Calculated properties

Calculations on an O atom (bonded to 3 Hf at 2.14 to 2.24 Å and 1 In at 2.29 Å; 0.5 Å into the amorphous HfO2 from the interface) in a stack of HfO2 on In3GaZn2O8 (both amorphous) with HSE06 ΔSCF (remark: atoms' shifts narrowly missed their lab check; one small model of the interface) yield a core-level O 1s binding-energy shift (relative to the mean line inside the amorphous HfO2) of 0.57 eV.
Calculations on an O atom (neighbours Zn at 1.84 Å (which has 4 O), Ga at 1.87 Å (4 O), In at 2.16 Å (6 O); 2.16 Å from the defect) at an O vacancy (charge +2; the missing O was bonded to 1 In, 1 Ga and 1 Zn; nearest metals In at 2.1 Å, Ga at 2.1 Å, Zn at 2.4 Å, In at 3.2 Å and Ga at 3.3 Å) in amorphous phase of In-Ga-Zn-O with 3:1:1 cation stoichiometry with HSE06 ΔSCF on r2SCAN geometries (remark: not checked against measurements; a learned potential made the glass; without the cell's charged background, about 0.2 eV higher per unit of positive charge) yield a core-level O 1s binding-energy shift (relative to its element's mean in the defect-free film) of 0.29 eV.
Calculations on a hydroxyl's O at interstitial H (charge -1; with two electrons trapped on metals) in amorphous In-Ga-Zn oxide (In:Ga:Zn = 2:1:3) with LAK ΔSCF on r2SCAN geometries (remark: a learned potential made the glass; without the cell's charged background, about 0.2 eV higher per unit of positive charge; most sites may ionize in a larger cell; some sites aren't minima in HSE06; most sites include a lasting rearrangement of the glass; most sites are probably less stable than at charge +1) yield a core-level O 1s binding-energy shift (relative to its element's mean in the defect-free film, mean over 29 sites) of 1.05 eV, a core-level O 1s binding-energy shift (relative to its element's mean in the defect-free film, lowest of 29 sites) of -0.04 eV, a core-level O 1s binding-energy shift (relative to its element's mean in the defect-free film, highest of 29 sites) of 2.04 eV, a core-level O 1s binding-energy shift (relative to its element's mean in the defect-free film, mean over the 5 sites where it's bonded to 2 In and 1 Zn) of 0.95 eV, a core-level O 1s binding-energy shift (relative to its element's mean in the defect-free film, mean over the 6 sites where it's bonded to 1 In and 2 Zn) of 1.33 eV and a core-level O 1s binding-energy shift (relative to its element's mean in the defect-free film, mean over the 4 sites where it's bonded to 3 Zn) of 0.99 eV.
With HSE06 ΔSCF on r2SCAN geometries, we obtain for an O atom (neighbours Zn at 1.97 Å (which has 4 O), Zn at 2.02 Å (4 O), In at 2.15 Å (5 O), In at 2.32 Å (5 O)) in amorphous oxide of In and Zn in the atomic ratio 1:1 (quenched sample no. 5, free of defects) (remark: not checked against measurements; a learned potential made the glass) a core-level O 1s binding-energy shift (relative to its element's mean in the defect-free film) of 0.16 eV.